First-principles data

With DFT (r2SCAN), we obtain for T2-MgAl₂C₂ (for T = 300 K) a median mean free path of heat-carrying phonons of 29 nm, a thermal-conductivity-weighted median phonon group velocity of 6.1 km/s and a median relaxation time of heat-carrying phonons of 4.7 ps. With r2SCAN+U, we obtain for La₂FeGaO₆ (lanthanum iron gallium oxide) (P2₁/c) (for T = 300 K) a median mean free path of heat-carrying phonons of 60 nm, a thermal-conductivity-weighted median phonon group velocity of 3.1 km/s and a median relaxation time of heat-carrying phonons of 13 ps. With DFT (r2SCAN), we obtain for pyrochlore Gd₂Ge₂O₇ (for T = 300 K) a median mean free path of heat-carrying phonons of 56 nm, a thermal-conductivity-weighted median phonon group velocity of 3.5 km/s and a median relaxation time of heat-carrying phonons of 11 ps. Calculations on Sr4RuO6 (R-3c) (at 600 K) with DFT (r2SCAN) yield a median mean free path of heat-carrying phonons of 12 nm, a thermal-conductivity-weighted median phonon group velocity of 2.9 km/s and a median relaxation time of heat-carrying phonons of 3.1 ps.